Computed values

ZnCs2I4 (#11) was studied in WC, where its calculated smallest direct gap equals 3.095 eV.
Within PBEsol, C8H6N2O2Se4 (#2) is found to have a calculated smallest direct gap of 0.677 eV.
Ag2CdSiS2Se2 (C2) (-1.6% uniaxial strain along [010]) was studied in B3LYP, where its calculated smallest direct gap equals 2.140 eV.
Within PBEsol, CdHgZn2S4 (I-42m) (+2% uniaxial strain along [001]) is found to have a calculated smallest direct gap of 0.890 eV.